## F/a-HfO2 at 6.7 F atoms nm⁻², W atom (bonded to 6 F, and to O of the surface) of intact adsorbed WF6, areal coverage of 0.84 per square nanometer
r²SCAN ΔSCF on r²SCAN+rVV10 geometries results
remark: its lab check passed, but had no case like this; one small patch, and a learned potential made the glass; the surface is metastable, as it has a lower form; its calibration, in a metal, may not carry over; a bond of the surface opens; less sure, as electrons probably drifted into a level that the hole pulls down; functionals disagree widely; less sure for a transition metal in a compound
W 4f7/2 binding energy (referenced to the vacuum level of the adsorbate-free surface, calibrated to one measured line): 42.84 eV

## (101)-oriented α-cristobalite SiO2 with a single-silanol surface concentration of 4.9 × 10¹⁴ cm⁻², surface O atom (bonded to Si, and to Al of the adsorbate; 0.4 Å below the adsorbate-free surface's top heavy atom) beside the adsorbed product of the step O-AlH2(NMe3)* + O3 → O-AlH(NMe3)(OOOH)* (earlier: AlH3(NMe3) binds at O-H and loses H as H2), areal coverage of 0.61 per square nanometer
r²SCAN on r²SCAN+rVV10 geometries results
remark: the product may have lower forms
initial-state Bader charge of O (no core hole): -1.62 e
Bader charge of O with the core hole (hole charge included): -0.89 e